First-principles data

[r2SCAN meta-GGA] Y4TlIn3 in No. 123: L* = 82, CIELAB a* = 0.00, CIELAB yellow-blue coordinate b* = -2, chroma (C*ab) = 2
[r2SCAN meta-GGA] PtZn2Ga in No. 194 (remark: metallic, and in good metals electrons carry most of the heat): electronic thermal conductivity LσT at 300 K (Wiedemann–Franz) = 58 W/(m·K), bulk/shear modulus ratio = 2.82, P-wave velocity VP = 4.34 km/s, transverse wave speed cT = 2.13 km/s, average acoustic velocity = 2.39 km/s, characteristic Debye temperature Θ = 284 K, κ_min = 0.76 W/(m·K)
[r2SCAN meta-GGA] Pd3Ag8 in C2/m: Drude plasma energy ħΩ_p = 6.35 eV, RMS Fermi velocity = 10.4 ×10⁵ m/s, resistivity–mean free path product (ρλ) = 13.2 ×10⁻¹⁶ Ω m², minimum plasma frequency = 5.87 eV, largest principal value of ωp = 7.07 eV, ρλ product along the best axis = 11.0 ×10⁻¹⁶ Ω m²
[r2SCAN+rVV10] C7H14Cl2O3 in No. 31: zz component of the Cl electric-field-gradient tensor in its principal axis system = 35.8 ×10²¹ V/m², EFG asymmetry (Cl) = 0.08, absolute value of eQV_zz/h at the chlorine nucleus = 70.7 MHz, highest-frequency Cl NQR line = 35.4 MHz